Within DD-r²SCAN, Ca on Al's site next to Hf on Al's site in wurtzite AlN (space group P63mc) (in its lowest form at each charge) (remark: not checked against measurements) is found to have a defect relaxation volume in charge state +1 at EF = E_VBM of 19.6 Å³, a relaxation volume of the defect with charge +1, electron chemical potential at the CBM of 26.6 Å³, a linear strain dependence of the formation energy under in-plane biaxial tension on (001), defect charge +1, Fermi level pinned at the valence band edge of -419 meV/%, a lowest slope of formation energy vs. tensile strain among defect orientations, uniaxial stress along [100], charge +1, Fermi level at the valence band maximum of -167 meV/% and a maximum strain derivative of the defect formation energy over orientations, uniaxial tension along [100], charge state +1, Fermi level at the VBM of -138 meV/%.

Within rev-vdW-DF2//r²SCAN+rVV10, the ligand transfer F* + Al(CH3)3 → CH3* + AlF(CH3)2, which hands CH3 to a top Hf atom (originally bonded to 6 F; already with 1 CH3 in place of as many F) on HfF4(100) (1.52 nm² cell) (remark: not checked against measurements; the product has a lower form) is found to have a ΔEr from the lowest-energy bound state found to the separated products of 1.87 eV.

Within PBEsol ΔSCF on r²SCAN+rVV10 geometries, a Ta atom (in C12H29N3Ta; bonded to 3 N, and to Si of the surface) of reacted Ta(NtBu)(NEt2)3 (split into C12H29N3Ta (on Si) and C4H10N (on Si)) on clean Si(100)-p(2×2) with buckled dimers (at a coverage of 0.42/nm²) (remark: not checked against measurements; other products may be lower; less sure, as electrons probably drifted into a level that the hole pulls down; less sure for a transition metal in a compound) is found to have a core-level Ta 4f7/2 binding-energy shift (relative to Ta bonded to 4 N in gaseous Ta(NtBu)(NEt2)3) of 0.62 eV.

Within TASK on r²SCAN+rVV10 geometries, the W(110)/wz-Al0.67Sc0.33N(0001)/W(110) heterostructure under short-circuit conditions (8 cation planes thick, ordered alloy with zigzag chains of the rarer cation, bcc W strained to fit the film, abrupt single-domain model, with 1/3 N added for each outermost cation at its top interface, at the bottom electrode) (remark: the same calculation in r2SCAN+rVV10 missed its lab check; includes any change in the interface's bonding) is found to have a change in electron Schottky barrier height on polarization reversal (P away from minus toward the electrode) of -0.57 eV.